Computed values

[LAK on r2SCAN geometries] amorphous InGaZnO4 (cooled at 270 K/ps), O atom (bonded to 1 In, 1 Ga and 2 Zn; 3.22 Å from the defect) at an O vacancy (charge 0; the missing O was bonded to 1 In and 2 Zn; nearest metals Zn at 1.7 Å, Zn at 1.7 Å, In at 2.5 Å, Ga at 3.6 Å and Zn at 3.6 Å) (remark: such values missed their lab check; a learned potential made the glass): ¹⁷O QCC (C_Q) = -3.45 MHz